HfAgZn in P6̄2m, V_Ag⁰ (next to 2 Ag, 3 Hf and 6 Zn), 27-atom cell, from the pure elements
functional: HSE06 hybrid DFT
remark: doubtful: it includes the strain energy of another functional's geometry
formation energy: 0.96 eV

CdCoOS in P4/nmm, (100) surface, 11.2 Å film
functional: DFT-LDA
magnetic moment: 0.50 μB per atom

ordered GaP₀.₅Sb₀.₅ in P3m1, (112̄0) surface, 6.1 Å film
functional: DFT (PBEsol)
surface energy: 0.53 J/m²

SrBeSbH in P3m1, (112̄0) surface, 16.8 Å film
functional: r2SCAN+D3(BJ)-ATM
surface energy: 0.90 J/m²